* Al-doped β-Ga₂O₃ (C2/m, 1.67% of Ga sites substituted, 6.3×10²⁰ cm⁻³), periodic array of neutral dopants, site beside 6 O, at the undoped r2SCAN lattice, site symmetry m, no spin-orbit coupling: r2SCAN (remark: not checked against measurements; another form is close in energy, and other methods may prefer it) dopant scattering strength for electrons 0.92 eV from the band edge at scattering vector 0.56 Å⁻¹, as rms matrix element times cell volume 33 eV Å³
* Si₃Ge (P-4m2) doped with tin to 1.9×10²⁰ cm⁻³ (1.56% of the germanium sites), ordered alloy, periodic array of neutral dopants, at the undoped r2SCAN lattice, no spin-orbit coupling: LAK on r2SCAN geometries (remark: not checked against measurements) dopant scattering strength for electrons 0.20 eV from the band edge at scattering vector 0.40 Å⁻¹, as rms matrix element times cell volume 2 eV Å³
* 3C polytype of SiC (F-43m) with arsenic substituting for 3.12% of the carbon at a dopant density of 1.5×10²¹ cm⁻³, periodic array of neutral dopants, at the undoped r2SCAN lattice, no spin-orbit coupling: HSE06 on r2SCAN geometries (remark: not checked against measurements) dopant scattering strength for electrons 0.00 eV from the band edge at scattering vector 1.44 Å⁻¹, as rms matrix element times cell volume 110 eV Å³
* 4H-SiC (P63mc) with Sn on 6.25% of the Si sites (3.0×10²¹ cm⁻³), periodic array of neutral dopants, site beside 4 C (hexagonal), at the undoped r2SCAN lattice, site symmetry 3m, no spin-orbit coupling: TASK on r2SCAN geometries (remark: not checked against measurements; another form is close in energy, and other methods may prefer it) dopant scattering strength for electrons 0.00 eV from the band edge at scattering vector 1.18 Å⁻¹, as rms matrix element times cell volume 21 eV Å³
* antimony-doped 4H-SiC (P6_3mc) with [Sb_Si] = 7.6×10²⁰ cm⁻³ (1.56% of that sublattice), periodic array of neutral dopants, site beside 4 C (hexagonal), at the undoped r2SCAN lattice, site symmetry 3m, no spin-orbit coupling: LAK on r2SCAN geometries (remark: not checked against measurements; another form is close in energy, and other methods may prefer it) dopant scattering strength for electrons 0.00 eV from the band edge at scattering vector 1.18 Å⁻¹, as rms matrix element times cell volume 2 eV Å³
* P42/mnm SnO₂ with [Si_Sn] = 1.1×10²¹ cm⁻³ (4.17% of Sn sites), periodic array of neutral dopants, at the undoped r2SCAN lattice, no spin-orbit coupling: HSE06 on r2SCAN geometries (remark: not checked against measurements) dopant scattering strength for electrons 1.50 eV from the band edge at scattering vector 0.65 Å⁻¹, as rms matrix element times cell volume 55 eV Å³
* β-Ga2O3 (C2/m) with Hf on 2.5% of the Ga sites (9.5×10²⁰ cm⁻³), periodic array of neutral dopants, site beside 6 O, at the undoped r2SCAN lattice, no spin-orbit coupling: LAK on r2SCAN geometries (remark: not checked against measurements) dopant scattering strength for electrons 1.19 eV from the band edge at scattering vector 0.67 Å⁻¹, as rms matrix element times cell volume 15 eV Å³
* F-43m SiGe host with carbon incorporated at 0.926% of the silicon lattice positions (2.2×10²⁰ cm⁻³), ordered alloy, periodic array of neutral dopants, at the undoped r2SCAN lattice, no spin-orbit coupling: LAK on r2SCAN geometries (remark: not checked against measurements) dopant scattering strength for electrons 0.00 eV from the band edge at scattering vector 0.38 Å⁻¹, as rms matrix element times cell volume 4 eV Å³
* F-43m InP host with sulfur incorporated at 3.7% of the phosphorus lattice positions (7.3×10²⁰ cm⁻³), periodic array of neutral dopants, at the undoped r2SCAN+rVV10 lattice, no spin-orbit coupling: r2SCAN (remark: not checked against measurements) dopant scattering strength for electrons 0.83 eV from the band edge at scattering vector 0.62 Å⁻¹, as rms matrix element times cell volume 120 eV Å³
* Zn-site-doped ZnO (P63mc, [Ca]/([Ca]+[Zn]) = 6.25%, N_Ca = 2.6×10²¹ cm⁻³), periodic array of neutral dopants, at the undoped r2SCAN lattice, no spin-orbit coupling: r2SCAN (remark: not checked against measurements) dopant scattering strength for electrons 1.05 eV from the band edge at scattering vector 0.60 Å⁻¹, as rms matrix element times cell volume 38 eV Å³
* InP (F-43m) at 6.25% Te occupancy of the P site (1.2×10²¹ Te atoms per cm³), periodic array of neutral dopants, at the undoped r2SCAN+rVV10 lattice, no spin-orbit coupling: HSE06 on r2SCAN geometries (remark: not checked against measurements) dopant scattering strength for electrons 0.81 eV from the band edge at scattering vector 1.07 Å⁻¹, as rms matrix element times cell volume 14 eV Å³
* Si₃Ge (P-4m2) doped with antimony to 2.5×10²⁰ cm⁻³ (0.694% of the silicon sites), ordered alloy, periodic array of neutral dopants, site beside 2 Si and 2 Ge, at the undoped r2SCAN lattice, site symmetry mm2, no spin-orbit coupling: TASK on r2SCAN geometries (remark: not checked against measurements; another form is close in energy, and other methods may prefer it) dopant scattering strength for electrons 0.18 eV from the band edge at scattering vector 0.38 Å⁻¹, as rms matrix element times cell volume 13 eV Å³
* 4H-SiC (P63mc) with a substitutional N concentration of 1.0×10²¹/cm³ (2.08% of Si lattice sites), periodic array of neutral dopants, site beside 4 C (hexagonal), at the undoped r2SCAN lattice, site symmetry 3m, no spin-orbit coupling: LAK on r2SCAN geometries (remark: not checked against measurements; another form is close in energy, and other methods may prefer it) dopant scattering strength for electrons 0.00 eV from the band edge at scattering vector 1.18 Å⁻¹, as rms matrix element times cell volume 38 eV Å³
* F-43m SiGe host with bismuth incorporated at 0.926% of the germanium lattice positions (2.2×10²⁰ cm⁻³), ordered alloy, periodic array of neutral dopants, at the undoped r2SCAN lattice, no spin-orbit coupling: r2SCAN (remark: not checked against measurements) dopant scattering strength for electrons 0.00 eV from the band edge at scattering vector 0.38 Å⁻¹, as rms matrix element times cell volume 85 eV Å³
* Ge-doped Si (Fd-3m, 2.3×10²⁰ cm⁻³, 0.463 at.% substitutional Ge), periodic array of neutral dopants, at the undoped r2SCAN lattice, no spin-orbit coupling: LAK on r2SCAN geometries (remark: not checked against measurements; the relaxation didn't fully converge) dopant scattering strength for electrons 0.00 eV from the band edge at scattering vector 0.39 Å⁻¹, as rms matrix element times cell volume 11 eV Å³
* N-site-doped GaN (P63mc, [S]/([S]+[N]) = 2.78%, N_S = 1.2×10²¹ cm⁻³), periodic array of neutral dopants, at the undoped r2SCAN lattice, no spin-orbit coupling: LAK on r2SCAN geometries (remark: not checked against measurements) dopant scattering strength for electrons 1.21 eV from the band edge at scattering vector 0.61 Å⁻¹, as rms matrix element times cell volume 39 eV Å³